[DFT-r2SCAN] ordered Hf0.25Ti0.75 [P6_3/mmc]: 5d-projected local density of states at the Fermi level per eV per hafnium atom = 0.44, 3d-projected local density of states at the Fermi level per eV per titanium atom = 0.90
[DFT-r2SCAN] Cu2SbY2 [P4/mbm]: 4d-projected local density of states at the Fermi level per eV per yttrium atom = 0.81, 3d-projected local density of states at the Fermi level per eV per copper atom = 0.053, 5s-projected local density of states at the Fermi level per eV per antimony atom = 0.015, 5p-projected local density of states at the Fermi level per eV per antimony atom = 0.089
[DFT-r2SCAN] RhRuScY [P4mm]: 4d-projected local density of states at the Fermi level per eV per yttrium atom = 0.42, 3d-projected local density of states at the Fermi level per eV per scandium atom = 0.32, 4d-projected local density of states at the Fermi level per eV per ruthenium atom = 0.35, 4d-projected local density of states at the Fermi level per eV per rhodium atom = 0.34
[DFT-r2SCAN] AlAu6Mg8 [R-3]: 5d-projected local density of states at the Fermi level per eV per gold atom = 0.040, 3p-projected local density of states at the Fermi level per eV per aluminum atom = 0.55
[DFT-r2SCAN] ordered Mg0.5Zn0.5Rh [Fm-3m]: 4d-projected local density of states at the Fermi level per eV per rhodium atom = 0.66, 3d-projected local density of states at the Fermi level per eV per zinc atom = 0.023
[DFT-r2SCAN] Y10Ge3As3 [P-62m]: 4d-projected local density of states at the Fermi level per eV per yttrium atom = 0.81, 4s-projected local density of states at the Fermi level per eV per germanium atom = 0.005, 4p-projected local density of states at the Fermi level per eV per germanium atom = 0.078, 4s-projected local density of states at the Fermi level per eV per arsenic atom = 0.005, 4p-projected local density of states at the Fermi level per eV per arsenic atom = 0.055
[DFT-r2SCAN] UMnAsN [P4/nmm]: 6d-projected local density of states at the Fermi level per eV per uranium atom = 0.081, 5f-projected local density of states at the Fermi level per eV per uranium atom = 1.47, 3d-projected local density of states at the Fermi level per eV per manganese atom = 0.15, 4s-projected local density of states at the Fermi level per eV per arsenic atom = 0.005, 4p-projected local density of states at the Fermi level per eV per arsenic atom = 0.070, 2p-projected local density of states at the Fermi level per eV per nitrogen atom = 0.020
[DFT-r2SCAN] Cu2LaSn2 [P2_1/m]: 5d-projected local density of states at the Fermi level per eV per lanthanum atom = 0.54, 4f-projected local density of states at the Fermi level per eV per lanthanum atom = 0.10, 3d-projected local density of states at the Fermi level per eV per copper atom = 0.11, 5s-projected local density of states at the Fermi level per eV per tin atom = 0.046, 5p-projected local density of states at the Fermi level per eV per tin atom = 0.36
[DFT-r2SCAN] CuLaPt2Sc [I-4m2]: 5d-projected local density of states at the Fermi level per eV per lanthanum atom = 0.66, 4f-projected local density of states at the Fermi level per eV per lanthanum atom = 0.069, 3d-projected local density of states at the Fermi level per eV per scandium atom = 0.60, 5d-projected local density of states at the Fermi level per eV per platinum atom = 0.12, 3d-projected local density of states at the Fermi level per eV per copper atom = 0.075
[DFT-r2SCAN] Sc2CrSi2 [C2/m]: 3d-projected local density of states at the Fermi level per eV per scandium atom = 0.65, 3d-projected local density of states at the Fermi level per eV per chromium atom = 0.66, 3p-projected local density of states at the Fermi level per eV per silicon atom = 0.13
[DFT-r2SCAN] Ba2Zn17 [R-3m]: 5d-projected local density of states at the Fermi level per eV per barium atom = 0.85, 3d-projected local density of states at the Fermi level per eV per zinc atom = 0.006
[DFT-r2SCAN] CeSbN [P4/nmm]: 5d-projected local density of states at the Fermi level per eV per cerium atom = 0.064, 4f-projected local density of states at the Fermi level per eV per cerium atom = 1.10, 5s-projected local density of states at the Fermi level per eV per antimony atom = 0.029, 5p-projected local density of states at the Fermi level per eV per antimony atom = 0.20, 2p-projected local density of states at the Fermi level per eV per nitrogen atom = 0.005
[DFT-r2SCAN] YbCo2 [Fd-3m]: 5d-projected local density of states at the Fermi level per eV per ytterbium atom = 0.24, 4f-projected local density of states at the Fermi level per eV per ytterbium atom = 0.97, 3d-projected local density of states at the Fermi level per eV per cobalt atom = 0.94
[DFT-r2SCAN] ErGaIr [Pnma]: 5d-projected local density of states at the Fermi level per eV per erbium atom = 0.50, 5d-projected local density of states at the Fermi level per eV per iridium atom = 0.38, 4s-projected local density of states at the Fermi level per eV per gallium atom = 0.040, 4p-projected local density of states at the Fermi level per eV per gallium atom = 0.45
[DFT-r2SCAN] Sr3La3Ge4 [Amm2]: 4d-projected local density of states at the Fermi level per eV per strontium atom = 0.14, 5d-projected local density of states at the Fermi level per eV per lanthanum atom = 0.28, 4f-projected local density of states at the Fermi level per eV per lanthanum atom = 0.023, 4s-projected local density of states at the Fermi level per eV per germanium atom = 0.001, 4p-projected local density of states at the Fermi level per eV per germanium atom = 0.12
[DFT-r2SCAN] PdTa2 [P4/nmm]: 5d-projected local density of states at the Fermi level per eV per tantalum atom = 0.84, 4d-projected local density of states at the Fermi level per eV per palladium atom = 0.24
[DFT-r2SCAN] Ag2Au6Mg [C2/m]: 4d-projected local density of states at the Fermi level per eV per silver atom = 0.045, 5d-projected local density of states at the Fermi level per eV per gold atom = 0.072
[DFT-r2SCAN] CrFe5Al6 [Cmmm]: 3d-projected local density of states at the Fermi level per eV per chromium atom = 1.04, 3d-projected local density of states at the Fermi level per eV per iron atom = 0.68, 3p-projected local density of states at the Fermi level per eV per aluminum atom = 0.18
[DFT-r2SCAN] Au4Ga2Mg2Sr3 [P-3m1]: 4d-projected local density of states at the Fermi level per eV per strontium atom = 0.48, 5d-projected local density of states at the Fermi level per eV per gold atom = 0.073, 4s-projected local density of states at the Fermi level per eV per gallium atom = 0.047, 4p-projected local density of states at the Fermi level per eV per gallium atom = 1.19
[DFT-r2SCAN] Sc2Si [Pnma]: 3d-projected local density of states at the Fermi level per eV per scandium atom = 0.56, 3p-projected local density of states at the Fermi level per eV per silicon atom = 0.082
[DFT-r2SCAN] AsCaNi [I4_1md]: 3d-projected local density of states at the Fermi level per eV per calcium atom = 0.19, 3d-projected local density of states at the Fermi level per eV per nickel atom = 0.68, 4s-projected local density of states at the Fermi level per eV per arsenic atom = 0.016, 4p-projected local density of states at the Fermi level per eV per arsenic atom = 0.43
[DFT-r2SCAN] In7Sn [Fm-3m]: 5s-projected local density of states at the Fermi level per eV per indium atom = 0.15, 5p-projected local density of states at the Fermi level per eV per indium atom = 0.28, 5s-projected local density of states at the Fermi level per eV per tin atom = 0.091, 5p-projected local density of states at the Fermi level per eV per tin atom = 0.46
[DFT-r2SCAN] Ag5BaIn2 [Immm]: 5d-projected local density of states at the Fermi level per eV per barium atom = 0.71, 4d-projected local density of states at the Fermi level per eV per silver atom = 0.046, 5s-projected local density of states at the Fermi level per eV per indium atom = 0.074, 5p-projected local density of states at the Fermi level per eV per indium atom = 0.74
[DFT-r2SCAN] Ag5Au4Zn2 [P2/m]: 4d-projected local density of states at the Fermi level per eV per silver atom = 0.037, 5d-projected local density of states at the Fermi level per eV per gold atom = 0.068, 3d-projected local density of states at the Fermi level per eV per zinc atom = 0.005
[DFT-r2SCAN] Ag4In7La3 [C2/m]: 5d-projected local density of states at the Fermi level per eV per lanthanum atom = 0.82, 4f-projected local density of states at the Fermi level per eV per lanthanum atom = 0.084, 4d-projected local density of states at the Fermi level per eV per silver atom = 0.060, 5s-projected local density of states at the Fermi level per eV per indium atom = 0.045, 5p-projected local density of states at the Fermi level per eV per indium atom = 0.35
[DFT-r2SCAN] TiTaNb2C4 [P2/m]: 3d-projected local density of states at the Fermi level per eV per titanium atom = 0.45, 5d-projected local density of states at the Fermi level per eV per tantalum atom = 0.35, 4d-projected local density of states at the Fermi level per eV per niobium atom = 0.58, 2p-projected local density of states at the Fermi level per eV per carbon atom = 0.16
[DFT-r2SCAN] Ti2TaNi9 [P4/mmm]: 3d-projected local density of states at the Fermi level per eV per titanium atom = 1.30, 5d-projected local density of states at the Fermi level per eV per tantalum atom = 1.84, 3d-projected local density of states at the Fermi level per eV per nickel atom = 0.42
[DFT-r2SCAN] Ge2Mg2Pt3 [R3m]: 5d-projected local density of states at the Fermi level per eV per platinum atom = 0.59, 4s-projected local density of states at the Fermi level per eV per germanium atom = 0.23, 4p-projected local density of states at the Fermi level per eV per germanium atom = 0.65
[DFT-r2SCAN] B2C2Mo3Zr [Amm2]: 4d-projected local density of states at the Fermi level per eV per zirconium atom = 0.25, 4d-projected local density of states at the Fermi level per eV per molybdenum atom = 0.57, 2p-projected local density of states at the Fermi level per eV per boron atom = 0.051, 2p-projected local density of states at the Fermi level per eV per carbon atom = 0.19
[DFT-r2SCAN] Ba2Pd17 [R-3m]: 5d-projected local density of states at the Fermi level per eV per barium atom = 0.16, 4d-projected local density of states at the Fermi level per eV per palladium atom = 1.24
[DFT-r2SCAN] RhV8 [I4/mmm]: 3d-projected local density of states at the Fermi level per eV per vanadium atom = 1.10, 4d-projected local density of states at the Fermi level per eV per rhodium atom = 0.26
[DFT-r2SCAN] Si6Tc7U4 [Im-3m]: 6d-projected local density of states at the Fermi level per eV per uranium atom = 0.23, 5f-projected local density of states at the Fermi level per eV per uranium atom = 1.15, 4d-projected local density of states at the Fermi level per eV per technetium atom = 0.21, 3p-projected local density of states at the Fermi level per eV per silicon atom = 0.13